rhombohedral TlBiS₂ [R3̄m] / r2SCAN meta-GGA / largest effective mass of either carrier type along any direction 0.41 mₑ